Computed values

compound; system; functional; remark; Ar reflection angle (from the surface normal) [degrees]; total scattering angle of reflected Ar with respect to the incident beam direction [degrees]
OH/H co-terminated Si(100)-(2×1), one of each per dimer, OH aligned on one side of the row; one impact of a neutral 25 eV Ar atom, normal incidence, aimed 0.1 Å from the highest Si atom, on a line passing 0.97 Å from H 2.0 Å above the top and 0.73 Å from O 1.5 Å above the top, slab at 0 K; r²SCAN molecular dynamics; "not checked against measurements; one trajectory, not a mean"; 11; 169
α-cristobalite SiO2(101) bearing 4.9 single silanols per nm² plus 2.5 added HF per nm²; one impact of a neutral 50 eV Ar atom, incident along the surface normal, aim point 0.1 Å from the topmost Si, trajectory 0.65 Å from F (0.4 Å above the top) and 0.10 Å from Si (1.1 Å below the top), T = 0 K; r²SCAN molecular dynamics; "not checked against measurements; one trajectory, not a mean"; 41; 139
Si3N4 (amorphous, with F and NH, rearranged); one impact of a neutral 15 eV Ar atom, perpendicular incidence, impact site 0.1 Å from the centre of the largest hollow among the top atoms, path missing H (1.7 Å below the top) by 0.24 Å and N (2.5 Å below the top) by 0.37 Å, slab temperature 0 K; r²SCAN molecular dynamics; "not checked against measurements; one trajectory, not a mean; a learned potential made the glass"; 22; 158